Calculated properties

Compound, Case, Method, Remark, Result
a-In–Ga–Zn–O with cation ratio In:Ga:Zn = 2:1:2, "Zn atom (bonded to 4 O; 3.16 Å from the defect) at an O vacancy (charge +2; the missing O was bonded to 2 In and 2 Zn; nearest metals In at 2.4 Å, Zn at 2.7 Å, In at 2.8 Å, Zn at 3.2 Å and In at 3.6 Å)", DFT (r2SCAN), such values missed their lab check; a learned potential made the glass; includes a lasting rearrangement of the glass, quadrupole coupling C_Q of ⁶⁷Zn 23.4 MHz; field-gradient asymmetry η 0.88
amorphous InGaZnO4 (cooled at 270 K/ps), "Zn atom (bonded to 4 O; 3.74 Å from the defect) at an O vacancy (charge +2; the missing O was bonded to 1 In and 2 Zn; nearest metals Zn at 1.9 Å, Zn at 2.3 Å, In at 2.4 Å, Zn at 3.3 Å and In at 3.3 Å)", LAK on r2SCAN geometries, such values missed their lab check; a learned potential made the glass, quadrupole coupling C_Q of ⁶⁷Zn -21.6 MHz
amorphous oxide of In and Zn in the atomic ratio 1:2, "Zn atom (bonded to 4 O at 1.85 to 2.05 Å), defect-free, quenched sample 2", r2SCAN with semicore states, such values missed their lab check; a learned potential made the glass, quadrupole coupling C_Q of ⁶⁷Zn -30.2 MHz
a-In–Ga–Zn–O with cation ratio In:Ga:Zn = 1:1:2, "Zn atom (bonded to 4 O at 1.89 to 1.99 Å), defect-free, quenched sample 5", DFT (r2SCAN), such values missed their lab check; a learned potential made the glass, quadrupole coupling C_Q of ⁶⁷Zn 18.2 MHz; field-gradient asymmetry η 0.82